Ti6CoZn (I4/mmm) by PET-OMat-S (machine-learned potential) -> C44 78.03 GPa, polycrystalline Poisson's ratio ν (Hill average) 0.319, isotropic aggregate VP 5.760 km s⁻¹, vt (polycrystal) 2.972 km s⁻¹, Debye temperature from elastic constants 395.2 K